## La2Cr2CSi2 in I4/mmm, at 6 GPa
HSE06 results
volume: 17.0 Å^3/atom

## CuAu-type IrNb, +1% uniaxial strain along [001]
PBEsol results
density of states N(E) averaged over approximately EF ± 0.2 eV: 0.843 states/eV per atom
avg. Fermi velocity vF: 6.150 10⁵ m/s
σ (uniaxial, tension positive): 3.001 GPa

## Cu4Pb4TeSSe4 in P-1, on the lattice of Ba4Cu4TeSSe4
PBEsol0 results
computed energy band gap: 1.13 eV

## NiCoSc6 in Fmmm
PBEsol results
unit-cell parameter a: 6.301 Å
b-axis length: 6.302 Å
lattice parameter c: 15.67 Å
D_calc: 4.136 g/cm³
average nearest-neighbor distance: 2.798 Å

## Pb2Sn2SeTe3 in C2/m
PET-MAD-S 1.6 (machine-learned potential) results
formation energy: -0.43 eV atom⁻¹

## Mg4CdS3Se2 in R3m
PET-MAD-S 1.6 (machine-learned potential) results
bulk modulus: 74 GPa

## Sc2Co3Sn2 in R3m
PET-OMat-S (machine-learned potential) results
elastic constant C44: 66.64 GPa
ν_VRH: 0.281
polycrystalline longitudinal elastic wave velocity vl: 5.241 km/s
transverse elastic wave velocity in the polycrystal: 2.894 km/s
Debye temperature from elastic constants: 375.7 K

## ordered Ge0.2Si0.8 in Imm2
r2SCAN results
unit-cell parameter a: 3.876 Å
b-axis length: 19.37 Å
lattice parameter c: 5.479 Å
D_calc: 2.986 g/cm³
average nearest-neighbor distance: 2.362 Å

## InPt2Ti2Sb in I-42d, +2.4% biaxial strain in the (001) plane
MACE-MPA-0 (machine-learned potential) results
volume: 20.6 Å^3/atom

## CoNbTa2Zr2 in C2/m, +1% uniaxial strain along [001]
PET-OMAD-S (machine-learned potential) results
E(ε) − E(0): 0.506 meV atom⁻¹
σ (uniaxial, tension positive): 0.913 GPa

## titanium diselenide in P63/mmc
TM results
remark: doubtful: it includes the strain energy of another functional's geometry
ΔE (vs. R-3m phase): 120.7 meV atom⁻¹

## pyrite-type palladium disulfide in Pa-3, at 4 GPa
r2SCAN results
unit-cell parameter a: 5.855 Å
D_calc: 5.645 g/cm³
average nearest-neighbor distance: 2.173 Å
average nearest-neighbor distance at the 4-coordinate S site: 2.368 Å
observed: PdS2 (orthorhombic, Pbca) at ambient pressure: density = 4.71 g/cm³

## Sc4AsS4 in C2/m
HSE06 results
formation energy: -2.05 eV atom⁻¹

## niobia in P-1, at 8 GPa
LDA results
direction-averaged hole mass mh (harmonic mean): 1.024 m0

## Al3Pd2Hf3 in P-62m, -3% uniaxial strain along [1-100], other dimensions held
HSE12s results
computed energy band gap: 0.00 eV

## Zn2SnPbAs2Sb2 in Ama2
r2SCAN results
volume: 29.0 Å^3/atom

## TiRh2Ga in Fm-3m
rSCAN results
volume: 14.1 Å^3/atom

## Ni3PtCuCo3 in Fmmm
MACE-MPA-0 (machine-learned potential) results
volume: 11.8 Å^3/atom

## LiNbO3-type zinc metastannate, +1.5% biaxial strain in the (11-20) plane
BEEF-vdW results
volume: 12.1 Å^3/atom

## Ga5H9 in I4mm, at 2 GPa
r²SCAN+D3(BJ) results
volume: 13.4 Å^3/atom

## MnPt3Ni4 in P4/mmm
PBEsol+DMFT results
remark: not the ground state
largest long-lived d-shell local moment in the paramagnetic state: 3.466 μ_B
largest instantaneous d-electron local moment: 3.638 μ_B

## AlBN2 in P3m1, -0.75% biaxial strain in the (0001) plane
PBEsol results
strain perpendicular to the (0001) plane: 0.267 %

## SnZn4GeO8 in C2/m
rigid-ion Morse (force field) results
bulk modulus: 167 GPa

## ScSF in P63/mmc
MS1 results
computed minimum direct band gap: 2.047 eV